With r²SCAN, we obtain for CaAgAu in Pnma an absorption of a small sphere in water (400 to 700 nm) of 30 μm²/μm³ and an absorption of a small sphere in water (700 to 1350 nm) of 6.1 μm²/μm³.
With r²SCAN, we obtain for orthorhombic Ca₂Ni₃Ge₅ in Ibam, #72 a plasma frequency of 3.59 eV, a rms Fermi velocity of 4.88 ×10⁵ m/s, a resistivity times mean free path of 19.8 ×10⁻¹⁶ Ω m², a lowest plasma frequency of 3.36 eV, a highest plasma frequency of 3.79 eV and a resistivity times mean free path along best axis of 18.2 ×10⁻¹⁶ Ω m².
Calculations on hexagonal La₃Ni₃Sn in P6₃/m, #176 with r²SCAN yield a states at Fermi level with spin-orbit coupling of 0.60 per eV per atom.
Calculations on BaLaAgTeSe2 in Cmcm with r2SCAN+rVV10 yield a band centre from the valence band top (filled shells, Se 4p) of -1.91 eV.
Calculations on tetragonal RaCe₂CoS₅ in I4/mcm, #140 with r²SCAN yield a field gradient Vzz (Ra) of -8.95 ×10²¹ V/m², a field gradient's asymmetry (Ra) of 0.00, a field gradient Vzz (Co) of -4.28 ×10²¹ V/m², a field gradient's asymmetry (Co) of 0.05, a quadrupole coupling size (Co) of 43.5 MHz and a highest NQR line (Co) of 9.32 MHz.
With r²SCAN, we obtain for hexagonal Sc₅HfGa₃ in P6₃/mcm, #193 a magnetisation of 0.20 T and a spin polarisation at Fermi level of 49 %.
With r²SCAN, we obtain for monoclinic ZrCu₃Zn₉ in C2/m, #12 a resistivity times mean free path along worst axis of 16.1 ×10⁻¹⁶ Ω m².
With r²SCAN, we obtain for tetragonal MgMnCu₄Ga₂ in P4/mmm, #123 a field gradient Vzz (Mg) of -0.21 ×10²¹ V/m², a field gradient's asymmetry (Mg) of 0.00, a quadrupole coupling size (Mg) of 0.995 MHz, a highest NQR line (Mg) of 0.299 MHz, a field gradient Vzz (Mn) of 0.37 ×10²¹ V/m² and a field gradient's asymmetry (Mn) of 0.00.
Calculations on Ru2CrGe in Fm-3m with r²SCAN yield a mean spins with what they induce (Cr) of 2.08 μB.
With r2SCAN+rVV10, we obtain for rhombohedral Pa₂SBr₂ in R3̄m, #166 a nearest neighbours (Pa–S) of 2.70 Å and a nearest neighbours (Pa–Br) of 2.99 Å.
Calculations on monoclinic Rb₂MnSeS₂ in C2/m, #12 with r2SCAN+rVV10 yield a hole mass (at 2° from c) of 4.8 m_e and a hole mass (along b) of 20 m_e.
With r²SCAN, we obtain for orthorhombic Ca₂NiCoN₂ in Pmmm, #47 an elastic constant (C11) of 307 GPa, an elastic constant (C12) of 42.4 GPa, an elastic constant (C13) of 49.3 GPa, an elastic constant (C22) of 299 GPa, an elastic constant (C23) of 54.5 GPa and an elastic constant (C33) of 152 GPa.
With r2SCAN+rVV10, we obtain for KCeCuTe4 in P4/nmm a magnetisation of 0.052 T and a spin polarisation at Fermi level of 10 %.
Calculations on trigonal YbTc₂O₈ in P3̄m1, #164 with r2SCAN+rVV10 yield an electrons per atom (filled shells, O 2p) of 4.7 and a band centre from the Fermi level (filled shells, O 2p) of -5.20 eV.
With r2SCAN+rVV10, we obtain for monoclinic K₂(NH₃)H₂ in Cm, #8 an energy above hull of 28 meV/atom, a cohesive energy of 2.60 eV/atom and a density of 1.35 g/cm³.
With r²SCAN, we obtain for tetragonal VNi₁₄Ga in P4/mmm, #123 a states at the Fermi level per eV per atom of its element (V 3d) of 0.85, a states at the Fermi level per eV per atom of its element (Ni 3d) of 1.08, a states at the Fermi level per eV per atom of its element (Ga 4s) of 0.027 and a states at the Fermi level per eV per atom of its element (Ga 4p) of 0.22.
Calculations on cubic Li₆O(AsO₄)I in F4̄3m, #216 with r²SCAN yield a nearest neighbours (As–O) of 1.69 Å, a nearest neighbours (Li–O) of 1.99 Å and a nearest neighbours (Li–I) of 3.03 Å.
Calculations on monoclinic La₆OsPt₂Cl₃ in C2/m, #12 with r2SCAN+rVV10 yield a colour CIELAB (L*) of 56, a colour CIELAB (a*) of 7, a colour CIELAB (b*) of -14 and a colour CIELAB (C*) of 15.
Calculations on tetragonal CrPdPt₆ in P4/mmm, #123 with r²SCAN yield a states at Fermi level with spin-orbit coupling of 1.26 per eV per atom.
Calculations on Ta2V3Fe in R-3m with r2SCAN with spin–orbit coupling yield a magnetic anisotropy constant of -3.64 MJ/m³ and a magnetic anisotropy energy of -2.0 meV per magnetic atom.
Calculations on monoclinic Ir₅CuGa₆ in P2/m, #10 with r²SCAN yield a permittivity at 633 nm (ε1) of -1.7 and a permittivity at 633 nm (ε2) of 18.
Calculations on orthorhombic Sr₂Cu₅Al₅ in Amm2, #38 with r²SCAN yield a plasma frequency of 3.28 eV, a rms Fermi velocity of 4.76 ×10⁵ m/s, a resistivity times mean free path of 23.5 ×10⁻¹⁶ Ω m², a lowest plasma frequency of 3.16 eV, a highest plasma frequency of 3.47 eV and a resistivity times mean free path along best axis of 21.8 ×10⁻¹⁶ Ω m².
Calculations on PtAgBi6 in R-3 with r2SCAN+rVV10 yield a shear modulus of 11.2 GPa, a Young's modulus of 31.1 GPa, a Poisson ratio of 0.39, a density of 11.4 g/cm³, a hydrostatic bulk modulus of 39.8 GPa and a universal anisotropy index of 2.4.
With r²SCAN, we obtain for orthorhombic TiNbPtAl in Pmmm, #47 a colour CIELAB (L*) of 78, a colour CIELAB (a*) of 5, a colour CIELAB (b*) of 3 and a colour CIELAB (C*) of 6.